First-principles data

DFT (r2SCAN) run on SrPd6Cu6 [Immm] finished: imaginary dielectric function ε2 (interband only) at 0.5 eV = 81, imaginary dielectric function ε2 (interband only) at 0.75 eV = 30, imaginary dielectric function ε2 (interband only) at 1 eV = 22, imaginary dielectric function ε2 (interband only) at 1.25 eV = 24, imaginary dielectric function ε2 (interband only) at 1.5 eV = 24, imaginary dielectric function ε2 (interband only) at 2 eV = 17
DFT (r2SCAN) run on tetragonal Ra3In2O5Br2 [I4/mmm, tetragonal] finished: mean Bader atomic volume of radium = 27.1 Å3, mean Bader atomic volume of indium = 12.7 Å3, mean Bader atomic volume of oxygen = 14.7 Å3, mean Bader atomic volume of bromine = 35.7 Å3
r2SCAN+rVV10 run on monoclinic Cs2SrZn2Se4 [C2/m, monoclinic] finished: hole mass along the b-axis = 0.38 m_0, hole mass along an axis tilted 26° from [101] = 8.9 m_0
r2SCAN+rVV10 run on monoclinic C14H12CuN8S2 [C2/c, monoclinic] finished: number of 1s electrons per hydrogen atom in filled states = 0.7, occupied H 1s band centre relative to the VBM = -6.72 eV, number of 3p electrons per sulfur atom in filled states = 4.3, occupied S 3p band centre relative to the VBM = -1.99 eV
DFT (r2SCAN) run on orthorhombic Sr3Ga4 [Cmcm, orthorhombic] finished: atomic volume = 27.4 Å³ per atom
hybrid DFT (HSE06) run on orthorhombic TlTiF5 [Imma, orthorhombic] finished: computed VBM–CBM gap = 4.22 eV
DFT (r2SCAN) run on BaNi2In5 [Immm] finished: B0 = 62 GPa
DFT (r2SCAN) run on BiZrO4 [P-1] finished: me* = 1.10 m_0
DFT (r2SCAN) run on hexagonal NaPt2S3 [P6_3mc, hexagonal] finished: E_form = -0.74 eV per atom
DFT (r2SCAN) run on tetragonal Nb5Rh4Pd [P4/mmm, tetragonal] finished: real part of the dielectric function at 633 nm = -3.3, imaginary permittivity ε″ at 633 nm = 33
DFT (r2SCAN) run on hexagonal SrIrAl9 [P6_3/mmc, hexagonal] finished: partial DOS of Sr 4d states at EF per eV and Sr atom = 0.27, partial DOS of Ir 5d states at EF per eV and Ir atom = 0.22, partial DOS of Al 3p states at EF per eV and Al atom = 0.25
DFT (r2SCAN) run on Au6AlBi [P4/mmm] finished: unscreened intraband plasma energy = 5.23 eV, smallest principal value of unscreened ħω_p = 4.95 eV, lowest plasmon excitation energy = 9.64 eV, plasmonic quality factor −ε1/ε2 at 633 nm = 0.99, total solar absorptance of an opaque surface = 27 %, daylight transmission at 10 nm thickness = 24 %